monoclinic C1 Cl4 (P2_1/c) by r²SCAN+rVV10 → 44 component of the elastic stiffness tensor in Voigt notation 6.3 GPa, 55 component of the elastic stiffness tensor in Voigt notation 4.5 GPa, 66 component of the elastic stiffness tensor in Voigt notation 6.1 GPa, 15 component of the elastic stiffness tensor in Voigt notation 2.6 GPa, 25 component of the elastic stiffness tensor in Voigt notation -1.5 GPa, 35 component of the elastic stiffness tensor in Voigt notation -0.2 GPa